Computed values

In3Se2S2 (space group R3m, #160), neutral point defect In_i, periodic cell with 28 atoms | vdW-DF2 | density of states within about 0.4 eV of the Fermi level 0.191 states/eV per atom
In3S4 (space group I41/amd, #141), point defect Pb_In (6-fold site), 1 out of 12 | GAM | density of states within about 0.4 eV of the Fermi level 0.271 states/eV per atom
Ca5Ge3 (space group I4/mcm, #140) | PBEsol (remark: doubtful: the average over energy may be far from the value at the Fermi level itself, and can even change the other way) | density of states within about 0.4 eV of the Fermi level 0.541 states/eV per atom
AlFeCo2 (space group Fm-3m, #225), point defect Pt_Fe, 1 out of 8 | OFR2 | density of states within about 0.4 eV of the Fermi level 0.346 states/eV per atom | spin polarisation near the Fermi level 17.79 % | net spin moment of the cell 38 μB | largest spin moment on one atom 2.759 μB
NiTi2 (space group Fd-3m, #227), point defect Mo_Ti (6-fold site), 1 out of 16 | rVV10 | density of states within about 0.4 eV of the Fermi level 1.463 states/eV per atom
V2Cu3Au (space group Pm) | PBEsol | density of states within about 0.4 eV of the Fermi level 0.915 states/eV per atom
HfNi4Au (space group F-43m), Li substituting for Ni, 1 in 16 | r2SCAN+rVV10 | density of states within about 0.4 eV of the Fermi level 0.666 states/eV per atom
Pt4SSe6Te (space group Cm, #8), neutral point defect Vac_Pt (site 3 of 4), periodic cell with 24 atoms | r2SCAN | density of states within about 0.4 eV of the Fermi level 0.452 states/eV per atom
Pd3RuGe4 (space group Pm, #6) | optPBE-vdW | density of states within about 0.4 eV of the Fermi level 0.369 states/eV per atom
Ca5Zn3 (space group Fmmm) | HSE06 | density of states within about 0.4 eV of the Fermi level 0.668 states/eV per atom
HgGeSe (space group P3m1, #156), point defect Cd_Hg, 1 out of 9 | rVV10 | density of states within about 0.4 eV of the Fermi level 0.217 states/eV per atom
Ag4BiSb (space group F-43m), neutral Bi-on-Sb antisite, 48-atom cell | PBEsol (remark: doubtful) | density of states within about 0.4 eV of the Fermi level 0.392 states/eV per atom
Sn4Ru4Sr3 (space group I-43m, #217), point defect Pb_Sn, doped with 25% lead | LDA | density of states within about 0.4 eV of the Fermi level 0.691 states/eV per atom
Ga2PdRu (space group Fm-3m, #225), point defect Au_Ru, 1 out of 8 | LDA | density of states within about 0.4 eV of the Fermi level 0.495 states/eV per atom
LaPdPt3Al3 (space group P2/m) | AM05 | density of states within about 0.4 eV of the Fermi level 0.392 states/eV per atom
Ni2Au2In (space group C2/c), Sn substituting for In, 1 in 6 | vdW-DF2 | density of states within about 0.4 eV of the Fermi level 0.618 states/eV per atom
Mo2Sb3 (space group C2/m, #12), point defect Cd_Sb (site 3 of 3), 1 out of 18 | HSEsol (remark: doubtful: the average over energy may be far from the value at the Fermi level itself, and can even change the other way) | density of states within about 0.4 eV of the Fermi level 0.324 states/eV per atom
LaGa3Al (space group I4mm), neutral La-on-Al antisite, 25-atom cell | HSE06 | density of states within about 0.4 eV of the Fermi level 0.348 states/eV per atom
Ta3Sn (space group Pm-3n), Ni substituting for Ta, 1 in 24 | PBEsol | density of states within about 0.4 eV of the Fermi level 0.837 states/eV per atom
MgCaBa (space group I4mm, #107) | r2SCAN+SOC | density of states within about 0.4 eV of the Fermi level 1.032 states/eV per atom
InNi2Pu2 (space group P4/mbm, #127), neutral point defect Pu_In, periodic cell with 30 atoms | r2SCAN (remark: not the ground state) | density of states within about 0.4 eV of the Fermi level 1.454 states/eV per atom | spin polarisation near the Fermi level 62.41 % | net spin moment of the cell 67.06 μB | largest spin moment on one atom 5.538 μB
Cu4Pd8Y (space group C2/m, #12), neutral point defect Vac_Pd (14-fold site), periodic cell with 26 atoms | PBEsol | density of states within about 0.4 eV of the Fermi level 0.851 states/eV per atom
SnGaNi (space group F-43m, #216) | OFR2 | density of states within about 0.4 eV of the Fermi level 0.356 states/eV per atom
ordered Mn3Ge0.5Si0.5 (space group Pm-3, #200) | r2SCAN+rVV10 (remark: doubtful: the run may have ended in a false, metastable or unconverged electronic or spin state) | density of states within about 0.4 eV of the Fermi level 0.965 states/eV per atom | spin polarisation near the Fermi level 44.76 % | largest spin moment on one atom 1.826 μB